compound	space group	case	method	remark	net spin moment of the cell [μB]	largest spin moment on one atom [μB]
CaAl2O4	P21/m	P substituting for O (site 2 of 4), 12.5% P	r²SCAN+D4	doubtful: the moment doesn't fit the electron count, so bands are partly filled on this k-mesh	0.657	0.232
Sc2ZnVO6	P1	neutral Sc vacancy (site 2 of 2), 30-atom cell	DFT-PBEsol	-	0.000	0.000
Na<sub>2</sub>MoO<sub>4</sub> (sodium molybdate)	Fddd, No. 70	vanadium replacing Mo, 1 of 4 replaced	TASK	-	1	0.257
Na2 O6 Si1 Te1	R3, No. 146	vanadium replacing Te, 1 of 4 replaced	r²SCAN+D3(BJ)	-	1	0.162
B1 Ga3 N3 P1	P3m1, No. 156	neutral Ga vacancy (site 3 of 3), 32-atom simulation cell	HLE17	doubtful: the moment doesn't fit the electron count, so bands are partly filled on this k-mesh	1.955	0.513
LiInP<sub>2</sub>O<sub>7</sub> (lithium indium diphosphate)	P2<sub>1</sub>, No. 4	Mg replacing Li, 1 of 6 replaced	DFT (r2SCAN)	doubtful: the cell isn't fully relaxed	1	0.291
ScI<sub>3</sub> (scandium iodide)	-	Ti replacing Sc in a sheet, 1 of 8 replaced	r²SCAN+D3(BJ)-ATM	-	1	0.974
Cu3 Fe1 S4	I-42m, No. 121	Au replacing Fe, 1 of 4 replaced	hybrid DFT (HSE06)	-	8.485	3.550